Crystal & Symmetry & Case & Theory & Remark & Result & measured \\
\hline
BaTiRhP₂ & I-4m2 & point defect Ti(Rh)⁰, relative to the pure elements, supercell of 25 atoms & OFR2 & doubtful: it includes the strain energy of another functional's geometry & energy of formation 0.02 eV & - \\
chromium tungsten boride CrWB$_{8}$ & Pmmm & - & r²SCAN & - & E$_{form}$ -0.18 eV atom⁻¹ & - \\
La-Ir-Pd-Al compound LaIr$_{2}$PdAl$_{4}$ & R-3m & (10-10)-oriented surface, film 3.7 angstroms in thickness & r²SCAN & - & γ$_{surf}$ 1.67 J/m² & - \\
Mg-Zr-Au-Ag compound MgZrAuAg & F-43m & neutral Ag on the Mg site (Ag$_\text{Mg}$), periodic cell with 32 atoms & HSE & - & mean density of states in a window of roughly ±0.4 eV centred on E$_{F}$ 0.423 states/eV per atom & - \\
ZrNb2Mo2 & - & (001) film, about 9 Å thick (on the ordered crystal's own axes), with W for the outermost Mo & DFT-LDA & - & E$_{vac}$ − E$_{F}$ 4.76 eV & - \\
Pt-Ag compound Pt$_{7}$Ag$_{6}$ & R-3m & - & PET-OMat-S (machine-learned potential) & - & min. optical phonon freq. at Γ (imag. as negative) 24.58 1/cm & - \\
Nb$_{4}$SeS$_{7}$ & P3m1 & - & MACE-MPA-0 (machine-learned potential) & doubtful: it includes the strain energy of another functional's geometry & E$_{form}$ -0.95 eV atom⁻¹ & - \\
Ge$_{3}$Sn$_{2}$SiN$_{8}$ & Pm & Bi substitutional on Sn (Bi$_\text{Sn}$) (site 1 of 2), 1 out of 4 & PET-OMat-S (machine-learned potential) & - & substitution energy 3.07 eV & - \\
ZrNi2Sn & P63/mmc & - & r2SCAN+rVV10 & - & mean density of states in a window of roughly ±0.2 eV centred on E$_{F}$ 0.645 states/eV per atom & - \\
Ta-Mo-Ir compound Ta$_{4}$Mo$_{3}$Ir & Pmmm & neutral Ir vacancy (V$_\text{Ir}$), periodic cell with 32 atoms & HSE & - & mean density of states in a window of roughly ±0.4 eV centred on E$_{F}$ 0.491 states/eV per atom & - \\
lanthanum rhodium silicide La$_{2}$RhSi$_{3}$ & P6/mmm & Al substitutional on Si (Al$_\text{Si}$), 1 out of 12 & DFT-LDA & - & mean density of states in a window of roughly ±0.4 eV centred on E$_{F}$ 0.525 states/eV per atom & - \\
Cd2Zn3S2Se3 & R3m & (11-20) surface, 8.0 Å film & BEEF-vdW & doubtful: it includes the strain energy of another functional's geometry & γ$_{surf}$ 0.32 J/m² & - \\
beryllium copper gallium telluride Be$_{2}$CuGaTe$_{4}$ & I-42m & Zn substitutional on Cu (Zn$_\text{Cu}$), 1 out of 4 & r²SCAN & - & unit-cell edge length a 5.862 Å; lattice parameter c 11.79 Å; average of the 4 shortest interatomic distances from the doping site 2.626 Å; change in average atomic volume 1.402 % & - \\
LaCo2AsN & Cmcm & (100) surface, 3.7 Å film & r²SCAN & - & mean nearest-neighbour (NN) spacing 1.999 Å; film thickness (nucleus to nucleus) 2.171 Å; closest atom–atom distance 1.764 Å & - \\
lanthanum nickel germanide La$_{3}$Ni$_{2}$Ge$_{2}$ & Immm & (100)-oriented surface, film 8.5 angstroms in thickness & r²SCAN & - & mean nearest-neighbour (NN) spacing 2.625 Å; film thickness (nucleus to nucleus) 6.564 Å; closest atom–atom distance 2.277 Å & - \\
Pb$_{3}$S$_{2}$Se & Cm & neutral Pb vacancy (V$_\text{Pb}$) (site 4 of 6), 36-atom supercell, referenced to the pure elements & PET-OMAD-S (machine-learned potential) & doubtful & energy of formation 1.31 eV & - \\
V-W compound V$_{3}$W & Cmcm & (001)-oriented surface, film 4.3 angstroms in thickness & r²SCAN & - & E$_{vac}$ − E$_{F}$ 4.76 eV & - \\
Ca2Ir2InSn3 & Cm & neutral Ca vacancy (next to 3 In, 3 Ir and 7 Sn), 32-atom cell, from the pure elements & GGA-PBEsol & - & energy of formation 2.83 eV & - \\
gadolinium aluminum silicide GdAl$_{2}$Si$_{2}$ & P-3m1 & (11-20)-oriented surface, film 4.2 angstroms in thickness & r2SCAN+SOC & - & net spin moment 1.43 μ_B/atom & - \\
hafnium zirconium sulfide HfZr$_{3}$S$_{8}$ & R-3m & ultrathin sheet, 1 layer thick & HSE12 & - & E$_{vac}$ − E$_{CBM}$ 5.00 eV & - \\
Fe$_{2}$Sr$_{2}$CaBa$_{3}$O$_{12}$ & P-4 & - & vdW-DF & - & largest on-site spin moment 2.327 μ_B & - \\
Sc-Hf-Zn compound ScHfZn$_{2}$ & P4/mmm & (110)-oriented surface, film 6.9 angstroms in thickness & GGA-PBEsol & - & γ$_{surf}$ 1.66 J/m² & - \\
D019 GaFe$_{3}$ & P6$_{3}$/mmc & - & optB88-vdW & - & net spin magnetisation per cell 39.77 μ_B; largest on-site spin moment 2.232 μ_B & GaFe3 (Fm-3m): ordered moment 2.18 μB (for Fe, 298 K, site D) \\
Ti-Al compound Ti$_{4}$Al$_{3}$ & P6$_{3}$/m & - & EAM (force field) & - & K$_{0}$ 77 GPa & - \\
Ba5La3S8 & R-3m & Cl substituting for S (next to 4 Ba and 2 La), 1 in 16 & r2SCAN+D3(BJ)-ATM & - & mean density of states in a window of roughly ±0.4 eV centred on E$_{F}$ 0.388 states/eV per atom & - \\
chalcopyrite magnesium germanium diarsenide & - & Be substitutional on Mg (Be$_\text{Mg}$), 1 out of 10 & mBJ & - & calculated largest energy gap near the Fermi level 1.570 eV; calculated HOMO-LUMO gap 1.570 eV & - \\
Fe$_{6}$BSi$_{2}$ & P31m & neutral Fe on the Si site (Fe$_\text{Si}$), periodic cell with 27 atoms & HSE12 & - & mean density of states in a window of roughly ±0.4 eV centred on E$_{F}$ 0.224 states/eV per atom; near-E$_{F}$ spin polarization -42.09 %; net spin magnetisation per cell 48.32 μ_B; largest on-site spin moment 3.110 μ_B & - \\
Ti-Cr-Pd compound Ti$_{4}$CrPd$_{3}$ & P4/mmm & (110)-oriented surface, film 10.3 angstroms in thickness & GGA-PBEsol & - & calculated E$_{gap}$ 0.00 eV & - \\
Y-Fe-Ga compound Y$_{2}$FeGa$_{6}$ & - & (111) slab, thickness: approx. 15 Å, indexing: ordered cell, substitution: Zn for outermost Ga & HSE & doubtful & E$_{vac}$ − E$_{F}$ 3.74 eV & - \\
Fe-Co-Pd compound Fe$_{2}$Co$_{3}$Pd$_{3}$ & P3m1 & - & EAM (force field) & - & cell volume per atom 12.8 Å3/atom & - \\
Ge$_{3}$SiC$_{4}$ & Pm & Sn substitutional on Si (Sn$_\text{Si}$), 1 out of 4 & SG4 & doubtful: it includes the strain energy of another functional's geometry & substitution energy 0.92 eV & - \\
Pt$_{2}$GeSi & Pmma & (100)-oriented surface, film 9.8 angstroms in thickness & r2SCAN+rVV10 & - & mean density of states in a window of roughly ±0.2 eV centred on E$_{F}$ 0.166 states/eV per atom & - \\